crystal	symmetry	method	result
Au<sub>3</sub>SbSn<sub>5</sub>	#10	r²SCAN	EFG tensor eigenvalue V<sub>zz</sub> for Sb 7.25 ×10²¹ V/m²; η<sub>Q</sub>(Sb) 0.24; Sb quadrupolar coupling constant C<sub>Q</sub> (absolute value) 95.2 MHz; highest zero-field quadrupole resonance frequency of the Sb nuclei 28.2 MHz
K<sub>3</sub>NaNp<sub>3</sub>Se<sub>8</sub>	#166	r2SCAN+rVV10	EFG tensor eigenvalue V<sub>zz</sub> for K -1.13 ×10²¹ V/m²; η<sub>Q</sub>(K) 0.61; K quadrupolar coupling constant C<sub>Q</sub> (absolute value) 1.65 MHz; highest zero-field quadrupole resonance frequency of the K nuclei 0.874 MHz; EFG tensor eigenvalue V<sub>zz</sub> for Na 0.28 ×10²¹ V/m²; η<sub>Q</sub>(Na) 0.08